Calculated properties

Crystal	System	Theory	Remark	Result
Ru(10-15): cyclo[CH(O)CH2CH2CHCHCH]* → cyclo[CH(O)CH2CHCHCHCH]* + H*	-	RPBE//rev-vdW-DF2	-	activation barrier from the adsorbed reactant 0.31 eV
SiHCl2* → SiHCl* + Cl* on Mo(110)	-	rev-vdW-DF2	this method missed its lab check; the saddle is mainly another motion than the bond's breaking	activation barrier from the adsorbed reactant 0.00 eV
reaction Rh(acac)(CO)2* → Rh(CH3C(O)CHC(CH2)O)(CO)2* + H* on Rh(111) precovered with 10.2 O per nm²	1.57 nm² cell, acac: acetylacetonate	optB88-vdW//rev-vdW-DF2	the same calculation in rev-vdW-DF2 missed its lab check on clean surfaces' barriers	activation barrier from the adsorbed reactant 1.61 eV; energy of the transition state relative to the gas-phase reactant 0.21 eV
the reaction ring-C6* → chain-C6* on Ir(111)	chain-C6: a chain of bare carbon atoms, ring-C6: a ring of bare carbon atoms	RPBE//rev-vdW-DF2	-	activation barrier from the adsorbed reactant 1.44 eV
reaction CH* → C* + H* on Si-terminated ZrSi2(021) (axes c < a < b)	-	r2SCAN+rVV10//rev-vdW-DF2	the same calculation in rev-vdW-DF2 missed its lab check	activation barrier from the adsorbed reactant 1.73 eV
CH3CHCH(ads) → CH3CCH(ads) + H(ads) on hexagonal MoSi2(10-11) (Si termination)	-	RPBE//rev-vdW-DF2	-	activation barrier from the adsorbed reactant 0.88 eV
reaction Ni(tmeda)* → Ni(CH3N(CH2)CH2CH2N(CH3)CH3)* + H* on Ni/Si-terminated NiSi(111)	tmeda: tetramethylethylenediamine	rev-vdW-DF2	this method missed its lab check	activation barrier from the adsorbed reactant 1.47 eV
reaction Al(C2H5)2(hfac)* → Al(C2H5)(hfac)* + C2H5* on Al-terminated θ-CuAl2(001)	hfac: hexafluoroacetylacetonate	RPBE//rev-vdW-DF2	the barrier may be too low, as DFT didn't follow the whole path	activation barrier from the adsorbed reactant 0.56 eV; energy of the transition state relative to the gas-phase reactant 0.02 eV
MoO(NH)Cl(ad) → MoO(NH)(ad) + Cl(ad) on β-Mo2N(001) (Mo/N-terminated)	-	r2SCAN+rVV10//rev-vdW-DF2	the same calculation in rev-vdW-DF2 missed its lab check; the program warned about an electronic state	activation barrier from the adsorbed reactant 0.28 eV
loss of one H atom from adsorbed SiHBr to the surface, forming SiBr* and H*, on Si-terminated TiSi2 (C54) (111)	-	optB88-vdW//rev-vdW-DF2	the same calculation in rev-vdW-DF2 missed its lab check	activation barrier from the adsorbed reactant 0.63 eV